With DFT-r2SCAN, we obtain for an O vacancy in a stack of orthorhombic Hf0.5Zr0.5O2 between TiN(111) electrodes (3.6 Å from the electrode's outer plane at interface 2, in the orthorhombic Hf0.5Zr0.5O2, at a site bonded to 2 Hf + 1 Zr, 6.3×10¹³ per cm²) (remark: one site in one model) a number of Bader electrons that the electrode gains from the defect of 0.03 and a shortest distance across the vacancy, Hf-Zr of 3.43 Å.
With r2SCAN+rVV10, we obtain for an originally bare rutile-type TiO$_2$(110) slab with 5.2 O nm⁻² removed and 2 Cl added in place of each (1.15 nm² cell) (remark: a rebuilt layer, which a real surface needn't reach; sensitive to the slab's thickness) a shift of the vacuum level from the unmodified surface (against the potential deep in the slab) of 1.10 eV.
Calculations on AlI2 adsorbed on Al-terminated RuAl(100) with rev-vdW-DF2 yield a shortest bond from adsorbate Al to surface Al of 2.58 Å, a shortest bond from adsorbate I to surface Al of 2.88 Å and a longest Al-I bond length within the adsorbate of 2.74 Å.
With CCSD(T)//PBE0-D3(BJ), we obtain for the gas-phase reaction SiHMe(OEt)2 → SiHMe(OH)(OEt) + C2H4 (remark: not checked against measurements) an activation enthalpy at 298 K (one step) of 266.1 kJ/mol.
Calculations on Sb on N's site in wurtzite GaN (P63mc) (net spin 1 μB at charge +3 and 2 μB at charge +2) with HISS + one-dimensional multiphonon theory with HSE06 coupling (remark: the spin is unsure; a lower electronic state was found; one vibration describes it poorly; the repulsion is overstated; such values missed their lab check badly, and real capture can be far faster) yield a direct multiphonon capture cross-section at 300 K (hole capture at charge +2) of 3.9e-21 cm².
Calculations on the coincidence interface of Cu(111) with N-terminated WC-type TaN(0001) (matched at 4:3 surface cells, rotated by 30°, TaN strained by -0.6% and -0.6%) with DFT-r2SCAN (remark: an idealized interface) yield a shortest Cu-N distance across the interface of 1.88 Å and a shortest Cu-Ta distance across the interface of 2.92 Å.
With r2SCAN+rVV10, we obtain for the reaction [C5H7O2]* + Mo(PhEt)2 → [C5H7O2]Mo(PhEt)* + PhEt (Mo(PhEt)2 = bis(ethylbenzene)molybdenum) at a full inhibitor layer of acetylacetone (enol) (bound by Hacac + OH* → C5H7O2* + H2O; 3.6 per nm²), less one molecule per cell, on a-Al$_2$O$_3$ (7.2 OH/nm²) (1.11 nm² cell) (remark: not checked against measurements; a lower path may exist; crowded by its periodic images; from a constrained structure, not a true saddle; one patch of a glass that a learned potential made; the slab has a lower form) an activation barrier (from the adsorbed state) of 3.02 eV.
Calculations on the reaction pyridine → C5H4N* + H* (by C-H scission) on bare (111) face of copper (0.88 nm² cell) with r2SCAN+rVV10 yield a Bader charge of the reacting C atom at the transition state of 0.34 e and a Bader charge of the reacting H atom at the transition state of -0.09 e.
With ωB97M-V//ωB97X-D3(BJ), we obtain for the gas-phase dissociative ionization e⁻ + TaCl3(OH) → TaCl2(OH)⁺ + Cl + 2 e⁻ (remark: not checked against measurements) a thermochemical threshold energy at 0 K of 11.47 eV.
With LAK on r2SCAN geometries, we obtain for a Zn atom (neighbours O at 1.96, 2.04, 2.07, 2.07 and 2.39 Å; nearest metal In at 2.97 Å; 2.18 Å from the defect) at interstitial H (charge +1; as a hydroxyl; nearest metals Zn at 2.2 Å, In at 2.5 Å, In at 2.6 Å, In at 2.7 Å and In at 2.9 Å) in amorphous indium gallium zinc oxide with an atomic ratio of In:Ga:Zn = 10:1:1 (remark: such values missed their lab check; a learned potential made the glass) a quadrupole coupling C_Q of ⁶⁷Zn of -16.0 MHz and a field-gradient asymmetry η of 0.24.
Calculations on an O atom (neighbours Ga at 1.92 Å (which has 4 O), Ga at 1.94 Å (4 O), Zn at 2.00 Å (3 O), Zn at 2.34 Å (4 O); 2.68 Å from the defect) at an O vacancy (charge 0; the missing O was bonded to 2 In and 2 Zn; nearest metals In at 1.7 Å, Zn at 1.9 Å, In at 2.1 Å, Zn at 2.1 Å and Ga at 3.4 Å) in amorphous InGaZnO4 of low density (5.24 g/cm³) with DFT-r2SCAN (remark: not checked against measurements; a learned potential made the glass; with the core hole its sign may differ) yield an initial-state O 1s binding-energy shift (relative to its element's mean in the defect-free film) of 0.64 eV and an initial-state O 1s binding-energy shift (relative to the same atom without the defect) of 0.52 eV.
With ωB97M-V/SMD//B3LYP-D4, we obtain for the second transition state in the aqueous cleavage of the Si-C bond of Si(OH)3-CH2OH (a cluster model of a low-k film, as made or after a plasma) by water (3 further explicit waters, in pure water, associative path; at this point: Si-C breaks and H transfer) a Si-C Wiberg bond order (bond to the leaving group) of 0.19, an intrinsic atomic orbital charge on the central Si of 1.89 e and an intrinsic atomic orbital charge on the leaving C of -0.63 e.
Calculations on Ba$_2$MgIr$_4$Ge$_4$ (Cmcm, orthorhombic) (r2SCAN structure, axes b < a < c) with DFT-PBEsol yield a mean Fermi velocity of 3.19 ×10⁵ m/s.
With DFT-HSE06, we obtain for the point defect $\mathrm{v_{Si}}$ in zircon-type HfSiO$_4$ (in its lowest form at each charge) (remark: a doubtful state; the supercell may bias an open shell's anisotropy; not checked against measurements) a transition level above the valence band top at a hydrostatic volume change of -1.5% (-1/-4) of 3.109 eV, a transition level above the valence band top at a hydrostatic volume change of +1.5% (-1/-4) of 3.066 eV, a transition level above the valence band top at -2% biaxial strain in the (001) plane (-1/-4) of 3.022 eV, a transition level above the valence band top at +2% biaxial strain in the (001) plane (-1/-4) of 3.135 eV, a transition level above the valence band top at -1% strain under uniaxial stress along [100] in the most favourable orientation (-1/-4) of 3.073 eV and a transition level above the valence band top at +1% strain under uniaxial stress along [100] in the most favourable orientation (-1/-4) of 3.100 eV.
With DD-RSH-CAM, we obtain for interstitial As in GeSi3 (P-4m2) (an ordered alloy) (remark: a lower state may be missing; a charge may not be stable; this method missed its lab check) a transition level above valence band (+1/0) of 0.41 eV, a transition level below conduction band (+1/0) of 0.48 eV, a transition level above valence band (0/-1) of 0.56 eV and a transition level below conduction band (0/-1) of 0.33 eV.
Calculations on HfCl4 adsorbed on a full inhibitor layer of C6H6 (bound by C6H6 → C6H6*; 2.5 per nm²), less one molecule per cell, on bare Ru(0001) (1.57 nm² cell, gas at 10 Pa) with transition-state theory on rev-vdW-DF2//r2SCAN+rVV10 (remark: not checked against measurements; the inhibitors move aside, over an unknown barrier; with estimated vibrations) yield a log10 of the equilibrium fractional coverage by the intact molecule, ignoring reactions (250 °C) of 0.0.
With rev-vdW-DF2//r2SCAN+rVV10, we obtain for bis(cyclopentadienyl)dihydridomolybdenum adsorbed on a-MoO$_3$ surface (4.1 OH nm⁻²) representing the native oxide of molybdenum (1.46 nm² cell) (remark: not checked against measurements; one patch of a glass that a learned potential made) a molecular adsorption energy (negative if bound) of -1.67 eV.
Calculations on the reaction HMe-amd* → Me-amd* + H* on Al/Sc-terminated Al3Sc(111) (HMe-amd: N,N'-dimethylacetamidine, Me-amd: N,N'-dimethylacetamidinate) with rev-vdW-DF2 yield a N-H distance in the transition state (breaking bond) of 1.35 Å, a magnitude of the transition state's imaginary frequency (rigid slab) of 1157 cm-1, a net Bader charge on the adsorbate in the transition state of -0.87 e and a zero-point correction to the forward barrier of -0.16 eV.
With DFT (LDA), we obtain for polar Pca2₁ HfO$_2$ with cation-site La and anion-site F fractions of 3.12% and 1.56% respectively (stress-free, one quasi-random Hf31LaO63F cell, uniform polarization reversal with the polar and spacer layers swapping roles) (remark: the same calculation in r2SCAN+rVV10 missed its lab check; real films switch at far lower fields) an intrinsic coercive field from the path's steepest slope (forward) of 20.5 MV/cm and an intrinsic coercive field from the path's steepest slope (backward) of 19.0 MV/cm.
Calculations on substitutional Sb at the W site 3.1 Å below the Si-terminated (112) surface of tetragonal WSi$_2$ with rev-vdW-DF2 (remark: metastable, as a structure with a displaced host atom lies over 1 eV lower) yield a height of Sb above the clean surface's top atoms of -2.68 Å, a displacement of Sb from the lattice site of 0.48 Å, a distance from Sb to the nearest Si of 2.73 Å, a distance from Sb to the nearest W of 2.90 Å, a Bader charge of Sb of 0.18 e and a largest displacement of a host atom of 1.11 Å.
With detailed balance with unit sticking on rev-vdW-DF2, we obtain for SiH$_3$Cl* on Si-terminated TaSi$_2$(10-12) (remark: this method missed its lab check on binding energies) a log10 of the desorption rate constant in s⁻¹ (200 °C) of 6.8, a log10 of the desorption rate constant in s⁻¹ (300 °C) of 8.5 and a log10 of the desorption rate constant in s⁻¹ (400 °C) of 9.6.
With DFT-HSE06, we obtain for tetragonal ZrO$_2$ in P42/nmc with Al at 12.5% and Ti at 6.25% of the cation sites and O vacancies at 3.12% of the O sites for charge neutrality (stress-free, one quasi-random Zr26Al4Ti2O62 cell) (remark: not checked against measurements; the tetragonal cell is distorted, and is tetragonal only on average) a mean optical permittivity of 4.44.
Calculations on an isolated slab with 6 metal-atom layers built from bulk P21/c ZrO$_2$ in the (-111) orientation (bare, doped with 1 Sr for Zr and 1 O vacancy per 44 Å² cell, dopants in the second cation layer) with PBEsol on r2SCAN+rVV10 geometries (remark: not checked against measurements) yield a solution energy (taking up rock-salt SrO and giving off monoclinic ZrO2) of 1.001 eV per Sr and a change on doping in the vacuum-level step (face near the dopants minus far face) of -0.18 eV.
Calculations on gaseous IrH2F2 (name: difluorodihydridoiridium) with PBE0-D3(BJ)//ωB97X-D3(BJ) (remark: not checked against measurements) yield a vertical ionization energy of 10.15 eV, an adiabatic ionization energy (the cation is rearranged) of 9.54 eV, a vertical electron affinity of 1.77 eV, an adiabatic electron affinity of 2.21 eV and an anion vertical detachment energy of 2.60 eV.